Simulation summary

Crystal & Symmetry & Case & Theory & Result \\
\hline
tetragonal thorium ruthenium silicide (ThRuSi$_3$) & I4mm, #107 & Al substituting for Si ($\mathrm{Al_{Si}}$) (4-fold site), 1 in 15 & r2SCAN & electronic density of states near the Fermi level (within about 0.4 eV) 0.347 states/eV per atom \\
tetragonal intermetallic Ti$_2$Ag & I4/mmm, #139 & - & MS1 & electronic density of states near the Fermi level (within about 0.4 eV) 0.708 states/eV per atom \\
tetragonal hafnium zirconium carbide (HfZr$_2$C$_3$) & I4/mmm, #139 & P substituting for C ($\mathrm{P_{C}}$) (next to 4 Hf and 2 Zr), 1 in 15 & MS0 & electronic density of states near the Fermi level (within about 0.4 eV) 0.148 states/eV per atom \\
tetragonal tantalum titanium carbide (Ta$_3$TiC$_4$) & I4/mmm, #139 & Hf substituting for Ti ($\mathrm{Hf_{Ti}}$), 1 in 4 & r2SCAN & electronic density of states near the Fermi level (within about 0.4 eV) 0.295 states/eV per atom \\
hexagonal Y$_{3}$MnAl$_{3}$SiGe & P$\bar{6}$ & - & WC & electronic density of states near the Fermi level (within about 0.4 eV) 0.509 states/eV per atom; DOS spin polarization near E$_F$ -46.57 %; maximum atom-resolved spin moment 1.904 μB; MAE per atom (> 0 for easy axis) -0.031 meV per atom; MCA energy density (+ easy axis, − easy plane) -0.267 MJ/m³; atomic orbital magnetic moment (most magnetic element) 0.046 μB \\
tetragonal intermetallic Y$_3$NbRu$_4$ & P4/mmm, #123 & Co substituting for Ru ($\mathrm{Co_{Ru}}$) (8-fold site), 1 in 16 & HSE06 & electronic density of states near the Fermi level (within about 0.4 eV) 0.321 states/eV per atom \\
tetragonal intermetallic BaMg$_2$LaCo & P4/mmm, #123 & - & r2SCAN & electronic density of states near the Fermi level (within about 0.4 eV) 0.679 states/eV per atom \\
tetragonal francium copper fluoride (Fr$_2$CuF$_5$) & P4/mmm, #123 & neutral Fr vacancy ($\mathrm{V_{Fr}}$), 32-atom cell & r2SCAN & electronic density of states near the Fermi level (within about 0.4 eV) 0.254 states/eV per atom; DOS spin polarization near E$_F$ 66.59 %; net spin magnetisation per cell 4.715 μB; maximum atom-resolved spin moment 0.774 μB \\
Sc2Co3Al & P63/mmc & - & r2SCAN-L & electronic density of states near the Fermi level (within about 0.4 eV) 1.162 states/eV per atom \\
monoclinic intermetallic Ca$_2$Zn$_3$Al & Cm, #8 & Ag substituting for Zn ($\mathrm{Ag_{Zn}}$) (site 1 of 3), 16.7% Ag & r2SCAN & electronic density of states near the Fermi level (within about 0.4 eV) 0.449 states/eV per atom \\
BaIr2Sn2 & Cmme & - & r2SCAN & electronic density of states near the Fermi level (within about 0.4 eV) 0.559 states/eV per atom \\
tetragonal Ir$_4$La$_2$AsP$_3$ & P$\bar{4}$m2, #115 & Si substituting for As ($\mathrm{Si_{As}}$), 1 in 4 & vdW-DF3-opt1 & electronic density of states near the Fermi level (within about 0.4 eV) 0.483 states/eV per atom \\